Computed values

hybrid DFT (HSE06) predicts that the Cr-W-Mo-Pt compound CrWMo2Pt8 (space group No. 139) has a magnetic moment of 0.06 μ_B/atom.

OFR2 predicts that the magnesium manganese oxide MgMnO2 (space group No. 123) (remark: not the ground state) has a magnetic moment of 1.22 μ_B/atom.

r2SCAN+rVV10 gives MoTlOCl4 (space group No. 5) (-1.5% biaxial strain in the (100) plane) a magnetic moment of 0.14 μ_B/atom.

DFT (LDA) predicts that 2H-VSe2 (space group P63/mmc) has a magnetic moment of 0.21 μ_B/atom.